Simulation summary

An isolated As solute atom in vanadium digermanide (P6₂22, hexagonal) was studied in DFT (r2SCAN) (remark: it replaces Ge; with a chemical potential of 0.0 eV for the replaced atom), where its heat of solution from its element equals 0.00 eV.
Within DFT (r2SCAN), an isolated Ga solute atom in A15 Mo₃Ge (Pm3̄n, cubic) (remark: it replaces Ge; with a chemical potential of -0.62 eV for the replaced atom) is found to have a heat of solution from its element of -0.84 eV.
An isolated Al solute atom in RhY₃ (Pnma, orthorhombic) was studied in DFT (r2SCAN) (remark: it replaces Rh; with a chemical potential of -2.08 eV for the replaced atom), where its heat of solution from its element equals -0.48 eV.
Within r²SCAN+rVV10, an isolated Sc solute atom in Pt₂Te₃ (R3̄m, rhombohedral) (remark: it replaces Te; with a chemical potential of -0.52 eV for the replaced atom) is found to have a heat of solution from its element of -1.76 eV.